Compound	Theory	Remark	298 K reaction enthalpy [eV]
reaction Pt(CH3)3Cp(g) + SiH4(g) → PtSi(s) + CpH(g) + 3/2 C2H4(g) + 3 H2(g)	ωB97M-V with measured sublimation enthalpies and rev-vdW-DF2's formation energy of the solid	this method missed its lab check	-1.98
reaction CoCp2(g) + 47/14 Al(CH3)3(g) → CoAl(s) + 33/14 Al(CH3)2Cp(g) + 25/7 CH4(g)	ωB97M-V with measured sublimation enthalpies and rev-vdW-DF2's formation energy of the solid	this method missed its lab check	-3.82
reaction 4/3 AlH3(N(CH3)3)(g) + 2 MoOCl3(g) → Mo(s) + MoO2Cl2(g) + 4/3 AlCl3(g) + 4/3 N(CH3)3(g) + 2 H2(g)	CCSD(T) with measured sublimation enthalpies	-	-4.76
reaction WCl6(g) + 5 SiH3CH3(g) → WSi2(s) + 3 SiCl2(g) + 15/2 H2(g) + 5 CH3(g)	ωB97M(2) with measured sublimation enthalpies and rev-vdW-DF2's formation energy of the solid	the same calculation in ωB97M-V missed its lab check	9.55